Simulation summary

formula & space group & system & theory & remark & result \\
\hline
Y2In2AlGaN6 & Pm & - & GGA-PBE & - & directionally averaged hole effective mass (harmonic mean) 0.711 mₑ \\
Hf3Pb3C4Ge2 & P3m1 & - & LDA & doubtful: it includes the strain energy of another functional's geometry & formation enthalpy 0.55 eV per atom \\
SrCaHf2O6 & Cmmm & - & r²SCAN & doubtful & formation enthalpy -3.60 eV per atom \\
VO2 & - & atomically thin sheet & GGA-PBEsol & - & work function φ 7.74 eV \\